Computed values

crystal  system  theory  remark  E$_{TS}$(covered) − E$_{TS}$(clean), both relative to the gas phase [eV]
the reaction N2H4* → 2 NH2* on Ru(0001) precovered with 9.8 NH per nm²  1.02 nm² cell  optB88-vdW//rev-vdW-DF2  the same calculation in rev-vdW-DF2 missed its lab check on clean surfaces' barriers; the barrier may be too high, as the path starts above the reactants' lowest state; the layer rearranges into a higher form than its reference, and a lower one may exist  1.19
the reaction Mo(CO)2* → Mo(CO)* + CO* on Mo(321) precovered with 10.8 N per nm²  1.11 nm² cell  optB88-vdW//rev-vdW-DF2  the same calculation in rev-vdW-DF2 missed its lab check on clean surfaces' barriers; the layer has a lower arrangement that the search missed; the surface itself rearranges; the layer rearranges into a higher form than its reference, and a lower one may exist; the search may have missed a lower arrangement of the layer; only an estimate, as no saddle converged  1.16